| Crystal | Space group | Case | Functional | Remark | Result |
|---|---|---|---|---|---|
| ordered Sn0.6Ge0.1Si0.3 | R3m | - | TPSS | doubtful: the k-mesh, or the interpolation on it, may be too coarse | density of states within about 0.2 eV of the Fermi level 0.110 states/eV per atom |
| PtCuNi | P3m1 | - | r2SCAN+rVV10 | - | density of states within about 0.2 eV of the Fermi level 0.778 states/eV per atom; spin polarisation near the Fermi level -49.64 %; largest spin moment on one atom 1.023 μB |
| IrRu3W4 | Fmm2 | - | SCAN | - | density of states within about 0.2 eV of the Fermi level 0.934 states/eV per atom |
| NbC | P-6m2 | -1.6% uniaxial strain along [0001] | PBEsol | - | density of states within about 0.2 eV of the Fermi level 0.812 states/eV per atom; mean Fermi velocity 3.652 10⁵ m/s; energy relative to the unstrained cell 6.302 meV/atom; uniaxial stress, positive in tension -10.80 GPa |
| Cu2Ni7 | P-62m | - | BLYP | - | density of states within about 0.2 eV of the Fermi level 1.570 states/eV per atom; spin polarisation near the Fermi level -76.75 %; largest spin moment on one atom 0.666 μB |
| Hf3NSi2 | P-3m1 | - | PBEsol+D3(BJ)-ATM | - | density of states within about 0.2 eV of the Fermi level 0.418 states/eV per atom |
| Ba2Cu6In | P-3m1 | at the lattice parameters of Ba2Ag6In | r2SCAN+D4+SOC | - | density of states within about 0.2 eV of the Fermi level 0.528 states/eV per atom |
| GdNSc2Zn | P4/mmm | - | LDA (VWN) | - | density of states within about 0.2 eV of the Fermi level 0.822 states/eV per atom; spin polarisation near the Fermi level -21.80 %; largest spin moment on one atom 6.976 μB |
| PtSr3 | P6_322 | - | TM | doubtful: the average over energy may be far from the value at the Fermi level itself, and can even change the other way | density of states within about 0.2 eV of the Fermi level 0.601 states/eV per atom |
| PdV4 | Fmmm | under 12 GPa pressure | PBEsol | - | density of states within about 0.2 eV of the Fermi level 1.144 states/eV per atom; shear modulus (Hill average) 58.79 GPa; Young's modulus (Hill average) 163.7 GPa; Poisson's ratio (Hill average) 0.392; longitudinal speed of sound in a polycrystal 6.373 km/s; transverse speed of sound in a polycrystal 2.681 km/s |
| Cr2Si2Y | I4/mmm | biaxially strained by +2% in the (001) plane | PBEsol | - | density of states within about 0.2 eV of the Fermi level 0.480 states/eV per atom; largest spin moment on one atom 2.006 μB; energy relative to the unstrained cell 8.460 meV/atom; mean in-plane stress, positive in tension 4.223 GPa |
| MgPt4Ta2Zn | R-3m | - | HSE06 | - | density of states within about 0.2 eV of the Fermi level 0.451 states/eV per atom |
| TaGeAs | P4/nmm | - | PBEsol | - | density of states within about 0.2 eV of the Fermi level 0.268 states/eV per atom |
| Al2BaMn2 | I4/mmm | at the lattice parameters of BaMn2Sn2 | HSE12 | - | density of states within about 0.2 eV of the Fermi level 0.518 states/eV per atom; largest spin moment on one atom 4.787 μB |
| AsIn3P2 | Immm | - | rSCAN | - | density of states within about 0.2 eV of the Fermi level 0.512 states/eV per atom |
| HfTiCSi | Pm | +3% biaxial strain in the (100) plane | PBEsol | - | density of states within about 0.2 eV of the Fermi level 0.405 states/eV per atom; energy relative to the unstrained cell 23.44 meV/atom; mean in-plane stress, positive in tension 8.586 GPa |
| LaMnNP | P4/nmm | biaxially strained by +3% in the (001) plane | LDA | - | density of states within about 0.2 eV of the Fermi level 0.532 states/eV per atom; spin polarisation near the Fermi level 0.52 %; largest spin moment on one atom 0.223 μB; energy relative to the unstrained cell 24.77 meV/atom; mean in-plane stress, positive in tension 8.791 GPa |
| NiRh4Sn3Sr2 | P-4m2 | - | PBEsol | - | density of states within about 0.2 eV of the Fermi level 0.628 states/eV per atom |
| LaSiBi2 | P4/mmm | on the lattice of LaGeBi2 | LDA (VWN) | doubtful | density of states within about 0.2 eV of the Fermi level 0.702 states/eV per atom; mean Fermi velocity 6.182 10⁵ m/s |
| CuGeNS | R3m | - | HLE17 | - | density of states within about 0.2 eV of the Fermi level 0.113 states/eV per atom |
| VSe | P63/mmc | +2% biaxial strain in the (0001) plane | LDA | not the ground state | density of states within about 0.2 eV of the Fermi level 1.134 states/eV per atom; mean Fermi velocity 2.076 10⁵ m/s; spin polarisation near the Fermi level 61.83 %; largest spin moment on one atom 2.099 μB |
| Nb5Mo3 | P4/mmm | -0.8% uniaxial strain along [001] | r2SCAN | - | density of states within about 0.2 eV of the Fermi level 0.811 states/eV per atom; energy relative to the unstrained cell 1.110 meV/atom; uniaxial stress, positive in tension -2.284 GPa |
| FeMoTi6 | I4/mmm | - | TPSS | - | density of states within about 0.2 eV of the Fermi level 1.337 states/eV per atom |
| Co3MnSc2 | P-3m1 | - | rVV10+SOC | - | density of states within about 0.2 eV of the Fermi level 0.453 states/eV per atom; largest spin moment on one atom 2.997 μB; largest orbital moment on one atom, in size 0.038 μB |
| AgAl4Co3 | P4/mmm | under 1.5 GPa pressure | HLE17 | - | density of states within about 0.2 eV of the Fermi level 0.508 states/eV per atom |
| AsAuC2Ta4 | P-6m2 | biaxially strained by -1.6% in the (0001) plane | TM | - | density of states within about 0.2 eV of the Fermi level 0.408 states/eV per atom; energy relative to the unstrained cell 5.483 meV/atom; mean in-plane stress, positive in tension -4.046 GPa |
| 1T-NbS2 | - | - | r2SCAN+D3(BJ) | - | density of states within about 0.2 eV of the Fermi level 0.606 states/eV per atom; mean Fermi velocity 4.475 10⁵ m/s; shear modulus (Hill average) 33.34 GPa; Young's modulus (Hill average) 81.09 GPa; energy relative to the P63/mmc structure 21.21 meV/atom; Poisson's ratio (Hill average) 0.216 |
| AlF6Ga2 | C2/m | - | HSE06 | - | density of states within about 0.2 eV of the Fermi level 0.044 states/eV per atom |
| In5Mn4Ni | P4/mmm | - | r2SCAN | - | density of states within about 0.2 eV of the Fermi level 0.584 states/eV per atom; spin polarisation near the Fermi level -43.30 %; largest spin moment on one atom 3.888 μB |
| HfFe4Al | F-43m | spins tetrahedral | LDA | - | density of states within about 0.2 eV of the Fermi level 1.322 states/eV per atom; largest spin moment on one atom 0.958 μB; energy relative to the parallel start 98.98 meV per Fe atom |
| Ba2Sr2Zn | I4/mmm | uniaxial [100] strain of +2.25% | PBEsol | - | density of states within about 0.2 eV of the Fermi level 1.154 states/eV per atom; energy relative to the unstrained cell 1.518 meV/atom; uniaxial stress, positive in tension 0.572 GPa |
| CoFe5Pt4 | P4/mmm | - | r2SCAN | - | density of states within about 0.2 eV of the Fermi level 0.538 states/eV per atom; spin polarisation near the Fermi level -52.35 %; shear modulus (Hill average) 89.65 GPa; Young's modulus (Hill average) 236.1 GPa; elastic constant C11 369.2 GPa; elastic constant C12 92.32 GPa |